Computed values

Calculations on RbHg2ScTe4 [I222] with DFT (r2SCAN) yield a directional harmonic mean hole mass ⟨1/mh*⟩⁻¹ of 1.620 m0, a G_Hill of 6.39 GPa, a Hill-averaged Young's modulus of 16.35 GPa, an isotropic Poisson ratio (VRH) of 0.279 and a polycrystalline longitudinal sound velocity of 1.965 km/s.